Calculated properties

C at the O position neighboring Mg at the Zr position in monoclinic ZrO₂ (space group P2₁/c) (charge +1, spin 1/2, on the O site with 3 Zr at a mean 2.09 Å, about C1 symmetry, nucleus: Mg with 4 O at 1.95 to 2.05 Å and 1 C at 2.10 Å, part of the defect, 2.1 Å from the atom with the most spin) was studied in PBEsol on HSE06 geometries (remark: this charge is never the stable one; the sign means little, as η is near 1), where its C_Q(²⁵Mg) equals 7.02 MHz. As at the Si position neighboring S at the O position in α-quartz SiO₂ (space group P3₂21) (charge 0, spin 1/2, about C1 symmetry, nucleus: O with 1 Si at 1.63 Å and 1 As at 1.79 Å, 4.02 Å from the atom with the most spin) was studied in HSE06, where its principal component of A(¹⁷O) with the smallest absolute value equals -64.5 MHz, its ¹⁷O HFC principal value A_ii (second largest in magnitude) equals -64.9 MHz, its principal component of A(¹⁷O) with the largest absolute value equals -159 MHz and its core-polarisation term of the isotropic ¹⁷O HFCC equals 25.2 MHz. The Al impurity on the (111) surface of cubic Rh (space group Fm3̄m) (aluminum coverage of one atom per 8.0 Å of step, on unreconstructed vicinal (332) with terraces of width 12.3 Å and close-packed B steps exposing triangular microfacets) was studied in RPBE on rescaled PBEsol geometries (remark: the same calculation in r2SCAN+rVV10 missed its lab check), where its step-edge binding energy E_b (most favourable terrace site to most favourable step site, positive for attraction to the step) equals 0.10 eV, its step energy change Δβ per unit length (Al moved from terrace to step) equals -13 meV/Å, its log10 enrichment factor of the preferred step site over the preferred terrace site from dilute-limit Boltzmann statistics at 25 °C equals 1.8, its log10 enrichment factor of the preferred step site over the preferred terrace site from dilute-limit Boltzmann statistics at 200 °C equals 1.1 and its log10 enrichment factor of the preferred step site over the preferred terrace site from dilute-limit Boltzmann statistics at 400 °C equals 0.8. An O atom (bonded to 2 Si at 1.61 to 1.63 Å with an angle of 150°; 2.5 Å from the defect's centre; 0.2 Å into the amorphous SiO2 from the interface) at interstitial H (charge +1; 1.3 Å into the Si from the interface) in a stack of SiO2 on Si(110) was studied in HSE06 (remark: one small model of the interface), where its oxygen partial atomic charge (IAO scheme, ground state) equals -0.89 e. Within PBEsol, Ge segregant at the O-terminated Mo(110)/SiO₂(0001) coincidence interface (SiO₂ as α-quartz) (area per solute 1.19 nm², supercell with 17:6 surface cells, rotation angle 4.7°, in-plane strains in SiO₂ of -0.9% and -4.3%) (remark: the same calculation in r2SCAN missed its lab check; an idealized interface, with no sites tried inside the SiO2; the partner has distorted; the conductor would break within itself first; the fracture surfaces are metastable; the bare oxygen-rich face may have a lower form) is found to have an effect of solute on work of separation, per solute atom, Rice-Wang (positive = cohesion-enhancing, negative = embrittling), Mo-side fracture surface carrying the solute of -2.16 eV. Within r2SCAN, a Zn atom (with a share of the trapped electrons; neighbours O at 1.96 and 1.96 Å; nearest metal Zn at 2.37 Å; 4.57 Å from the defect) at interstitial H (charge -1; as a hydroxyl; nearest metals Zn at 2.4 Å, Zn at 2.4 Å, Ga at 2.5 Å, Zn at 2.9 Å and Zn at 3.1 Å) in amorphous ternary oxide containing gallium and zinc in a mole ratio of 1 to 2 (remark: such values missed their lab check; a learned potential made the glass; metals trap two of the electrons, and in HSE06 such forms are almost never as stable as charge +1; includes a lasting rearrangement of the glass) is found to have a ⁶⁷Zn quadrupole coupling constant (C_Q) of 43.7 MHz and an asymmetry parameter η of the electric field gradient tensor of 0.42. Within HSE06 on r2SCAN geometries, the O atom (of those within 4 Å) whose 1s level changes most at an O vacancy (charge 0) in amorphous ternary oxide containing indium and gallium in a mole ratio of 1 to 5 (remark: such values missed their lab check; a learned potential made the glass; some sites include a lasting rearrangement of the glass) is found to have an absolute value of C_Q(¹⁷O), averaged over 32 sites of 5.23 MHz, a smallest magnitude of C_Q = e²qQ/h for ¹⁷O among 32 sites of 2.99 MHz, a maximum magnitude of the ¹⁷O quadrupolar coupling constant C_Q over 32 sites of 6.73 MHz, a 1σ scatter of absolute ¹⁷O C_Q values over 32 sites of 0.95 MHz, a magnitude of the ¹⁷O quadrupole coupling constant C_Q (e²qQ/h), mean of 4 sites bonded to 2 Ga of 5.32 MHz and a magnitude of the ¹⁷O quadrupole coupling constant C_Q (e²qQ/h), mean of 15 sites bonded to 3 Ga of 5.57 MHz. ZnO (P63mc) with Bi on 2.78% of the Zn sites (1.2×10²¹ cm⁻³) (periodic array of neutral dopants, at the undoped r2SCAN lattice, no spin-orbit coupling) was studied in LAK on r2SCAN geometries (remark: the same calculation in HSE06 missed its lab check), where its calculated bandgap shift of the undoped host with the same number of added electrons and a uniform compensating background equals -0.009 eV, its absorption-edge blueshift for the pristine host with as many added electrons and a uniform compensating background equals 1.313 eV, its optical effective mass of the undoped host with the same number of electrons added in a jellium background equals 0.469 m0 and its unscreened ħω_p (undoped host, same electron count, jellium background) equals 1.86 eV. Within r2SCAN, one Br atom captured by the Ta monovacancy in hexagonal TaN (space group P6̄2m) (symmetry-distinct Ta site of lowest energy, 6 Br–N and 1 Br–Ta contacts) is found to have a smallest ħω of the three localized Br modes in a rigid host lattice of 22 meV, an intermediate ħω of the three localized Br modes in a rigid host lattice of 22 meV and a highest vibrational mode energy ħω of Br (host atoms fixed) of 31 meV. a single fluorine atom on the (0001) face of zirconium was studied in transition-state theory on RPBE with PBEsol's prefactor (remark: the same calculation in r2SCAN+rVV10 missed its lab check on barriers; the program warned about an electronic state; the slab's magnetism may be an artefact), where its site-to-site jump frequency per path along the easiest direction at 25 °C equals 1.3e+08 s⁻¹, its site-to-site jump frequency per path along the easiest direction at 100 °C equals 1.1e+09 s⁻¹, its site-to-site jump frequency per path along the easiest direction at 250 °C equals 1.2e+10 s⁻¹ and its site-to-site jump frequency per path along the easiest direction at 400 °C equals 4.6e+10 s⁻¹. Within PBE0-D3(BJ)//ωB97X-D3(BJ), the gas-phase reaction Mo(CO)5 + Si(OH)(OSiH3)3 → MoH(OSi(OSiH3)3)(CO)5 (second reactant: a molecular model of a lone silanol; surface modeled: silica) (remark: not checked against measurements; the path may end in a higher isomer of the product) is found to have an enthalpy change from reactants to products at 298 K of -7.0 kJ/mol. SiHCl₃ + GeH₂ → GeH₃SiCl₃ (insertion, gas phase) was studied in CCSD(T)//ωB97X-D3(BJ) (remark: the same calculation in ωB97M-V missed its lab check on activation energies; a lower saddle may exist; its basis overbinds saddles with such heavy atoms, so the barrier is probably too low), where its enthalpy barrier at 298 K with respect to the free reactants on the singlet potential energy surface equals -12.4 kJ/mol. Within r2SCAN, Fe at the Ni position in cubic Ni₃Si (space group Pm3̄m) (chemical-potential range limited by precipitation of the pure elements or by vacancies forming spontaneously, without other compounds as competing phases) (remark: not checked against measurements) is found to have a solution energy of Fe under Ni-rich conditions, relative to bulk Fe of 0.54 eV and a solution energy of Fe under Si-rich conditions, relative to bulk Fe of -0.04 eV. Within r2SCAN, a Zn atom (bonded to 4 O; 3.74 Å from the defect) at interstitial H (charge -1; as H on metal; nearest metals Zn at 1.7 Å, In at 1.9 Å, Zn at 2.2 Å, Zn at 3.3 Å and In at 3.5 Å) in amorphous In-Ga-Zn oxide (In:Ga:Zn = 5:1:6) (remark: such values missed their lab check; a learned potential made the glass; usually not the lowest form at this charge) is found to have a ⁶⁷Zn quadrupole coupling constant (C_Q) of -23.0 MHz and an asymmetry parameter η of the electric field gradient tensor of 0.11. single K adatom on a freestanding 1T-SnSe₂ monolayer was studied in r2SCAN+rVV10 (remark: depends on the cell's size; not checked against measurements), where its E_f(q = 0), μ_K = μ(bcc K) equals -2.09 eV. Within PBEsol ΔSCF on r2SCAN+rVV10 geometries, a surface N atom (bonded to 2 Si, and to C of the adsorbate; 0.3 Å below the adsorbate-free surface's top heavy atom; one of 2 alike) beside intact adsorbed CoCp(CO)2 on bare β-Si₃N₄ (0001) surface (adsorption density 0.67 nm⁻²) (remark: its lab check passed, but had no case like this; the surface is metastable, as it has a lower form) is found to have a binding energy E_b of the nitrogen 1s level with respect to the vacuum level of the surface without adsorbates (calibrated to one measured line) of 404.03 eV and a nitrogen 1s core-electron binding energy shift (ΔCEBE) from the same level in the substrate of 1.22 eV. the reaction Sc(Me-amd)3* → Sc(Me-amd)2* + Me-amd* on Al/Sc-terminated Al3Sc(111) precovered with 2.0 Me-amd per nm² (2.03 nm² cell, Me-amd: N,N'-dimethylacetamidinate) was studied in rev-vdW-DF2 (remark: this method missed its lab check on clean surfaces' barriers; the layer rearranges into a higher form than its reference, and a lower one may exist; it binds differently on the clean surface), where its transition-state energy relative to that on the clean surface, both referenced to the gas phase equals 2.65 eV. The reaction O-H* + GaMe3 → O-GaMe2* + CH4 (first ligand exchange) on chlorinated α-Al₂O₃(0001), with 5.1 terminal Cl and 5.1 bridging OH per nm² (in-plane supercell area 1.37 nm²) was studied in HSE06-D3(BJ)//r2SCAN+rVV10 (remark: not checked against measurements), where its E_ads of the unreacted molecule (negative = bound) equals -0.51 eV. Within r2SCAN-D4//ωB97X-D3(BJ), the gas-phase dissociation IrCp(vtms)(CO) → IrCp(CO) + SiMe3(vinyl) (vtms: vinyltrimethylsilane) (remark: not checked against measurements; a ground state's spin is unsure) is found to have a BDE at 0 K of 2.69 eV. Within PBEsol ΔSCF on r2SCAN+rVV10 geometries, a Si atom (in H3NSi3; bonded to H and N, and to 2 Ta of the surface) of reacted trisilylamine (split into H3NSi3 (on Ta) and 6 × H (on Ta)) on bare Ta(110) (coverage 0.81 per nm²) (remark: its lab check passed, but had no case like this; other products may be lower) is found to have a BE(Si 2p3/2) relative to the Fermi edge with single-line experimental calibration of 99.60 eV. Within HISS, N on C's site with added H near the interface of nitrided SiO2 on the polar faces of 4H-SiC (3.8 Å inside 4H-SiC at interface 1 with nitrided SiO₂ (Si face, (0001))) (remark: one site in one model; not checked against measurements) is found to have a passivation energy (negative if exothermic) relative to molecular H₂, for E_F at the 4H-SiC mid-gap of 1.91 eV. Within ωB97X-V, the product complex for the gas-phase protonolysis reaction WH₂Cl₄ + H₂ → WH₃Cl₃ + HCl (total electron spin 0) is found to have a Σq_Hirshfeld (atoms of reactant 1) of -0.09 e. O at the As position neighboring Si at the As position in GaAs (charge -1, spin 1/2, about C1 symmetry, nucleus: Ga with 4 As at 2.44 to 2.46 Å, 4.03 Å from the atom with the most spin) was studied in r2SCAN on HSE06 geometries (remark: this charge is never the stable one), where its Voronoi spin population of the atom equals 0.026 electrons. Within ωB97M-V//ωB97X-D3(BJ), the gas-phase dissociation SeMePh⁻ (in loosely held pieces) → SeMe + Ph⁻ (remark: not checked against measurements; the ion is at best metastable) is found to have an energy change on dissociation at 0 K of 1.77 eV. a ferroelectric o-phase (Pca21) Hf₀.₅Zr₀.₅O₂ (001) layer between two grounded Ti-terminated TiN (111) contacts (8 cation planes thick, ordered alloy, rock-salt TiN strained to fit the film, abrupt single-domain model, polarization counted from cubic fluorite, polarized from bottom to top, with one added H atom between cation planes 6 and 7 from the bottom, one per 79 Å², neutral cell) was studied in PBEsol on r2SCAN+rVV10 geometries (remark: not checked against measurements; the film became distorted at an interface), where its formation energy of the added H, relative to H₂ at 0 K, uncorrected equals -0.16 eV. Within DD-RSH-CAM, Pd at the Mg position in normal spinel MgAl₂O₄ (remark: the carriers may be the host's own; a charge may not be stable) is found to have a max. stable charge state q of 3 e. Within DD-PBE0 on HSE06 geometries, Cu on Zn's site next to a vacancy of O in wurtzite ZnO (space group P63mc) (charge 0, spin 1/2, about Cs symmetry, nucleus: Cu with 3 O at 1.91 to 1.95 Å, part of the defect and with the most spin) (remark: transition-metal guests' couplings missed their lab check; this charge is never the stable one; the orbital term is left out, and may be large) is found to have a ⁶³Cu anisotropic hyperfine constant b (A∥ = a + 2b) of -264 MHz. Within DD-PBE0 on HSE06 geometries, Mo at the Ti position in tetragonal SrTiO₃ (charge 0, spin 1, about C4h symmetry, nucleus: O with 1 Ti at 1.88 Å, 1 Mo at 2.02 Å and 4 Sr at 2.78 to 2.80 Å, 2.02 Å from the atom with the most spin, mean of 2 alike) (remark: some of the distortion may be the host's own) is found to have an isotropic part of the ¹⁷O hyperfine tensor of 3.40 MHz, a ¹⁷O dipolar hyperfine coupling T (A∥ = a_iso + 2T) of 0.96 MHz, an e²qQ/h for ¹⁷O of -1.45 MHz and a Voronoi spin population of the atom of 0.053 electrons. Within HSE06 on r2SCAN+rVV10 geometries, zinc blende AlN with Ca on 12.5% of the cation sites and Sn on 12.5% of the cation sites (stress-free, one quasi-random Al36Ca6Sn6N48 cell) (remark: not checked against measurements) is found to have a ΔE vs. wurtzite (B4) of 42.4 meV per formula unit. an Ag atom occupying an Zr site in amorphous Zr₄₁Si₁₁N₄₈ (site average) was studied in RPBE on r2SCAN geometries (remark: not checked against measurements; a learned potential made the glass), where its substitutional energy with respect to bulk silver and bulk zirconium equals 3.61 eV. Within r2SCAN+rVV10, the reaction O-H* + InMe3 → O-InMe2* + CH4 (first ligand exchange) on 4H-SiC(0001), with one OH on each top Si atom (0.98 nm² cell) (remark: on the hexagonally stacked one of this polytype's two terraces) is found to have a position of the slab's highest filled level on the vacuum scale prior to the reaction step of -5.79 eV, a position of the initial slab's lowest empty electronic state relative to E_vac of -3.01 eV and a change in outward dipole moment per cell from the initial surface to the transition state of -0.07 e Å. An F atom (in C4F5; bonded to C, and to Mg of the surface; one of 2 alike) of reacted hexafluorobutadiene (split into C4F5 (on Mg and O) and F (on Mg)) on bare MgO (100) substrate (adsorption density 0.71 nm⁻²) was studied in PBEsol ΔSCF on r2SCAN+rVV10 geometries (remark: not checked against measurements; other products may be lower), where its ΔBE F 1s vs. gaseous C₄F₆ reference (F bonded to C, r(F–C) 1.35 Å) equals -2.28 eV.